First-principles data

When a C atom (bonded to H, O and C, and to O of the surface) of intact adsorbed butanal on OH-terminated anatase TiO2(001) (4.7 terminal OH nm⁻²) (areal coverage of 0.78 per square nanometer) is calculated with r2SCAN on r2SCAN+rVV10 geometries (remark: the real surface's full reconstruction is left out; at best metastable, as a reacted form is lower; a bond of the surface opens), the Bader atomic charge q(C) in the electronic ground state is 0.99 e, the Bader charge on core-ionised C, counting the hole's positive charge is -0.03 e and the Bader electrons gained by the adsorbate upon core-hole creation (overestimates the charge transfer) is 0.63.
When a C atom (in C4O4W; bonded to O and W, and to Cu of the surface; one of 2 alike) of the adsorbed product of the step W(CO)5* → W(CO)4* + CO* (earlier: W(CO)6 dissociates at its bond to CO) on clean Cu(111) surface (areal coverage of 1.14 per square nanometer) is calculated with r2SCAN on r2SCAN+rVV10 geometries (remark: the product may have lower forms), the Bader atomic charge q(C) in the electronic ground state is 0.75 e, the Bader charge on core-ionised C, counting the hole's positive charge is 0.10 e and the Bader electrons gained by the adsorbate upon core-hole creation (overestimates the charge transfer) is 0.92.